Calculated properties

DFT-r2SCAN predicts that LiLu2O2N (P-3m1) has a volume of 12.1 Å³/atom. r²SCAN+rVV10 predicts that Bi2NbO4(AsO4) (I-4) has a volume of 12.9 Å³/atom. r²SCAN+rVV10, averaged at 300 K predicts that 4H-SnS2 has a mean hole mass of 1.39 mₑ. DFT-r2SCAN predicts that Th2Si(P2O7)3 (P21) has a computed band gap of 5.71 eV. r²SCAN+rVV10 predicts that Sr2Mg3CdAs4 (P3m1) has a magnetic moment of 0.00 μB/atom. DFT-r2SCAN predicts that KPt2S3 (R-3m) has a formation energy of -0.81 eV/atom. DFT-PBEsol predicts that Ca3MgCd4Zn2 (P4/mbm) (wavelength: 633, thickness: 10) has a least plasma energy over polarisations of 3.49 eV, a ratio of the second-greatest to the greatest of the three principal plasma energies of 0.68, a reflectance at 633 nm of 69 %, a plasmonic quality −ε1/ε2 at 633 nm of 0.71, a lightness L* of 87 and a redness a* of -2. DFT-r2SCAN gives Y3GaC (Pm-3m) a formation energy of -0.60 eV/atom. r²SCAN+D4 predicts that Bi2PtTeSe4 (P3m1) has a volume of 27.1 Å³/atom. r²SCAN+rVV10 predicts that Ag2ZnCl6 (C2/m) has a largest atomic moment of 0.37 μB, a magnetisation of 0.00 T and a lead of parallel spins over the best other order of -15 meV per magnetic atom. r²SCAN+D4 predicts that AuSbTe (Pca21) has a formation energy of -0.09 eV/atom. DFT-PBEsol predicts that SrPtBe2Si (I4mm) has a magnetic moment of 0.00 μB/atom.